Ca2Rh2GeSi (P4mm) | r2SCAN | field gradient Vzz (Si): -0.33 ×10²¹ V/m² | field gradient's asymmetry (Si): 0.00
Rb2CdBr3Cl (Immm) | r2SCAN+rVV10 | field gradient Vzz (Rb): -0.95 ×10²¹ V/m² | field gradient's asymmetry (Rb): 0.40 | quadrupole coupling size (Rb): 3.08 MHz | highest NQR line (Rb): 1.58 MHz | field gradient Vzz (Cd): -2.63 ×10²¹ V/m² | field gradient's asymmetry (Cd): 0.37
Y2Rh5CuB2 (P4/mbm) | r2SCAN | field gradient Vzz (Y): 9.30 ×10²¹ V/m² | field gradient's asymmetry (Y): 0.62 | field gradient Vzz (Cu): 0.28 ×10²¹ V/m² | field gradient's asymmetry (Cu): 0.00 | quadrupole coupling size (Cu): 1.49 MHz | highest NQR line (Cu): 0.744 MHz
Ti4InAlC2 (P-6m2) | r2SCAN | field gradient Vzz (In): -23.5 ×10²¹ V/m² | field gradient's asymmetry (In): 0.00 | quadrupole coupling size (In): 439 MHz | highest NQR line (In): 73.2 MHz | field gradient Vzz (Al): -4.65 ×10²¹ V/m² | field gradient's asymmetry (Al): 0.00
BaCu12Si6 (R-3m) | r2SCAN | field gradient Vzz (Ba): -13.0 ×10²¹ V/m² | field gradient's asymmetry (Ba): 0.00 | quadrupole coupling size (Ba): 74.0 MHz | highest NQR line (Ba): 37.0 MHz | field gradient Vzz (Si): -2.92 ×10²¹ V/m² | field gradient's asymmetry (Si): 0.32
KAl(SO4)2 (potassium aluminum sulfate) (C2/m) | r2SCAN | field gradient Vzz (K): -1.49 ×10²¹ V/m² | field gradient's asymmetry (K): 0.21 | quadrupole coupling size (K): 2.17 MHz | highest NQR line (K): 1.09 MHz | field gradient Vzz (Al): 0.48 ×10²¹ V/m² | field gradient's asymmetry (Al): 0.60
MgVP4O12 (C2/c) | r2SCAN+U | field gradient Vzz (Mg): 0.58 ×10²¹ V/m² | field gradient's asymmetry (Mg): 0.05 | quadrupole coupling size (Mg): 2.77 MHz | highest NQR line (Mg): 0.831 MHz | field gradient Vzz (V): -2.28 ×10²¹ V/m² | field gradient's asymmetry (V): 0.68
Co21B6Sb2 (Fm-3m) | r2SCAN | field gradient Vzz (B): 0.39 ×10²¹ V/m² | field gradient's asymmetry (B): 0.00 | quadrupole coupling size (B): 0.385 MHz | highest NQR line (B): 0.193 MHz | field gradient Vzz (Sb): 0.00 ×10²¹ V/m²
Ac4RhIr2 (C2/m) | r2SCAN | field gradient Vzz (Rh): -9.11 ×10²¹ V/m² | field gradient's asymmetry (Rh): 0.19
PrMgSn (I4/mmm) | r2SCAN | field gradient Vzz (Mg): -0.38 ×10²¹ V/m² | field gradient's asymmetry (Mg): 0.97 | quadrupole coupling size (Mg): 1.83 MHz | highest NQR line (Mg): 0.485 MHz | field gradient Vzz (Sn): 6.88 ×10²¹ V/m² | field gradient's asymmetry (Sn): 0.00
PtCu6Ga2 (C2/c) | r2SCAN | field gradient Vzz (Ga): -4.05 ×10²¹ V/m² | field gradient's asymmetry (Ga): 0.16 | quadrupole coupling size (Ga): 16.8 MHz | highest NQR line (Ga): 8.42 MHz
Ni12GeB5 (Immm) | r2SCAN | field gradient Vzz (Ge): -4.73 ×10²¹ V/m² | field gradient's asymmetry (Ge): 0.77 | quadrupole coupling size (Ge): 22.4 MHz | highest NQR line (Ge): 3.55 MHz
ZrNb3Co8 (P3m1) | r2SCAN | field gradient Vzz (Zr): 0.35 ×10²¹ V/m² | field gradient's asymmetry (Zr): 0.00 | quadrupole coupling size (Zr): 1.51 MHz | highest NQR line (Zr): 0.453 MHz
Nb2RhZn (P4/mmm) | r2SCAN | field gradient Vzz (Nb): 1.23 ×10²¹ V/m² | field gradient's asymmetry (Nb): 0.44 | quadrupole coupling size (Nb): 9.51 MHz | highest NQR line (Nb): 1.56 MHz | field gradient Vzz (Rh): -3.87 ×10²¹ V/m² | field gradient's asymmetry (Rh): 0.00
AgAuZn4 (F-43m) | r2SCAN | field gradient Vzz (Ag): 0.00 ×10²¹ V/m² | field gradient Vzz (Au): 0.00 ×10²¹ V/m² | field gradient Vzz (Zn): -4.22 ×10²¹ V/m² | field gradient's asymmetry (Zn): 0.00 | quadrupole coupling size (Zn): 12.4 MHz | highest NQR line (Zn): 3.73 MHz
FrRb4F5 (C2/m) | r2SCAN | field gradient Vzz (Fr): 9.96 ×10²¹ V/m² | field gradient's asymmetry (Fr): 0.60
LaMn2GeC (Cmcm) | r2SCAN | field gradient Vzz (C): -2.14 ×10²¹ V/m² | field gradient's asymmetry (C): 0.30
PbGdF5 (C2/c) | r2SCAN | field gradient Vzz (Pb): 7.53 ×10²¹ V/m² | field gradient's asymmetry (Pb): 0.05 | field gradient Vzz (Gd): 11.2 ×10²¹ V/m² | field gradient's asymmetry (Gd): 0.00 | quadrupole coupling size (Gd): 345 MHz | highest NQR line (Gd): 173 MHz
BaRh2Si (Pmmn) | r2SCAN | field gradient Vzz (Si): 1.50 ×10²¹ V/m² | field gradient's asymmetry (Si): 0.76
C4H9Cl3Sn (P2_1/m) | r2SCAN+rVV10 | field gradient Vzz (Sn): -23.3 ×10²¹ V/m² | field gradient's asymmetry (Sn): 0.06
Zr3NbRh2 (P4/mmm) | r2SCAN | field gradient Vzz (Nb): 9.97 ×10²¹ V/m² | field gradient's asymmetry (Nb): 0.00 | quadrupole coupling size (Nb): 77.1 MHz | highest NQR line (Nb): 12.9 MHz | field gradient Vzz (Rh): -5.91 ×10²¹ V/m² | field gradient's asymmetry (Rh): 0.00
C11H14N2O (C2/c) | r2SCAN+rVV10 | field gradient Vzz (O): -16.8 ×10²¹ V/m² | field gradient's asymmetry (O): 0.28 | quadrupole coupling size (O): 10.4 MHz | highest NQR line (O): 3.07 MHz | field gradient Vzz (N): -7.73 ×10²¹ V/m² | field gradient's asymmetry (N): 0.03
Co3Rh2 (Immm) | r2SCAN | field gradient Vzz (Rh): 2.77 ×10²¹ V/m² | field gradient's asymmetry (Rh): 0.66
Mn2FeAl (Imm2) | r2SCAN | field gradient Vzz (Fe): -1.06 ×10²¹ V/m² | field gradient's asymmetry (Fe): 0.07 | field gradient Vzz (Al): 0.50 ×10²¹ V/m² | field gradient's asymmetry (Al): 0.33 | quadrupole coupling size (Al): 1.78 MHz | highest NQR line (Al): 0.524 MHz